First-principles data

compound, space group, case, theory, remark, result
Mg2HgZnTe2S2, Fmm2, -, DFT (r2SCAN), -, mass density 4.803 g/cm3; ⟨dNN⟩ 2.502 Å; unit-cell edge length a 8.569 Å; length of lattice vector b 8.661 Å; c-axis length 11.81 Å; average distance from S to its 4 nearest neighbors 2.514 Å
GaAl2BN4, I-4, "under biaxial strain of -3% in the (001) plane, other dimensions fixed", DFT-PBEsol, -, calculated lowest direct band-gap energy E_dir 3.097 eV
CaLiLuIn, F-43m, -, DFT-PBEsol, -, "near-Fermi-level density of states (DOS, window half-width ≈ 0.2 eV) 0.620 states/eV per atom; Fermi velocity averaged over the Fermi surface 3.889 10⁵ m/s; GH 28.13 GPa; VRH Young's modulus 69.01 GPa; elastic tensor component C11 63.48 GPa; elastic tensor component C12 31.35 GPa"
Li2SiS3, Cmc21, at 4 GPa, hybrid DFT (HSE06), -, calculated lowest direct band-gap energy E_dir 4.389 eV
3C-SiC, F-43m, -, TPSS, doubtful: it includes the strain energy of another functional's geometry, structural energy difference relative to the P63mc form 0.52 meV atom⁻¹
VRhSb, F-43m, at 2.5 GPa, CHGNet 0.3.0 (machine-learned potential), -, lowest q = 0 optical phonon frequency ν_opt (minus sign if imaginary) 99.92 cm⁻¹
In5PAsSb3, Imm2, -, DFT-PBEsol, -, mean atomic volume 31.3 Å3/atom
WNiCuAl, F-43m, -, DFT-PBEsol, -, calculated Eg 0.00 eV
In3Te4, R-3m, +1.5% uniaxial strain parallel to [1-100], rev-vdW-DF2, -, "near-Fermi-level density of states (DOS, window half-width ≈ 0.2 eV) 0.228 states/eV per atom"
AuRhO2, P63/mmc, -, hybrid DFT (HSE06), -, calculated Eg 1.72 eV
NbGaF6, P312, -, DFT-PBEsol, doubtful, θD from the mean sound velocity 116.6 K
HfSi2GeO8, Cmm2, under 4.5 GPa pressure, DFT (r2SCAN), -, ⟨ε∞⟩ 3.851; n∞ (orientational average) 1.962
Mg2Sc2MoWO8, C2/m, +1.5% uniaxial strain parallel to [010], LC-ωPBE, not the ground state, magnetic moment 0.00 μB per atom
Ni2GeO4, Fd-3m, "under biaxial strain of +2% in the (001) plane, other dimensions fixed", rigid-ion Morse (force field), without LO-TO splitting, maximum zone-center phonon frequency (no LO-TO splitting) 847 cm⁻¹
ordered ScSi0.75Ge0.25, Cm, -, DFT-PBEsol, -, calculated Eg 0.00 eV
HgYAuGa, F-43m, -, DFT-PBEsol, doubtful, Fermi velocity averaged over the Fermi surface 8.668 10⁵ m/s
Cs2RbKCl2F2, P2/m, -, DFT (r2SCAN), -, highest zone-center phonon frequency of the computed cell 206.9 cm⁻¹
Ta2Mn3Si, R-3m, -, SevenNet-l3i5 (machine-learned potential), -, mean atomic volume 13.2 Å3/atom
Ni6Zn2C, Fm-3m, -, HSEsol, -, calculated Eg 0.00 eV
Cd3Zn2Se4Te, Cm, -, DFT-PBEsol, -, CBM effective mass 0.06 m_0
SrMgCdInSn, C2, -, rMS-RPBEl, -, mean atomic volume 28.2 Å3/atom
ordered Mg0.5Cd0.5O, R3m, (0001) plane strained biaxially by +2.4%, DFT (r2SCAN), -, calculated Eg 1.21 eV
zinc-blende CaSe, -, -, DFT (r2SCAN), -, highest zone-center phonon frequency of the computed cell 226.4 cm⁻¹
InCrO2, R-3m, -, hybrid DFT (HSE06), -, elastic tensor component C44 49.84 GPa; largest atomic spin magnetic moment 2.636 μB; Poisson's ratio νH in the Hill approximation 0.278; polycrystalline P-wave velocity 6.415 km/s; transverse acoustic velocity vT in polycrystalline form 3.559 km/s; θD from the mean sound velocity 507.4 K